* NaCd2InS4 [I-42m]: r2SCAN volume per atom 26 Å³/atom
* SnLaMg [P4/nmm]: PBEsol volume per atom 28 Å³/atom